* glassy InGaZnO4, O atom (bonded to 3 In and 1 Ga; to 3 In without the defect; 2.75 Å from the defect) at an O vacancy holding one H (charge -1; as H on metal; the missing O was bonded to 2 In and 1 Ga; nearest metals Ga at 2.1 Å, Ga at 2.3 Å, In at 2.6 Å, In at 2.8 Å and In at 3.5 Å): LAK on r2SCAN geometries (remark: such values missed their lab check; a learned potential made the glass; it may ionize in a larger cell; metals trap two of the electrons, and in HSE06 such forms are almost never as stable as charge +1) electric quadrupole coupling constant C_Q of the O-17 nucleus 0.84 MHz
* a-InGaZnO (In:Ga:Zn = 4:2:3), O atom (bonded to 4 Zn; 3.81 Å from the defect) at an O vacancy (charge +2; the missing O was bonded to 1 In, 1 Ga and 2 Zn; nearest metals Zn at 2.3 Å, Zn at 2.3 Å, Ga at 2.9 Å, Ga at 3.2 Å and In at 3.7 Å): HSE06 on r2SCAN geometries (remark: such values missed their lab check; a learned potential made the glass; includes a lasting rearrangement of the glass) electric quadrupole coupling constant C_Q of the O-17 nucleus 1.41 MHz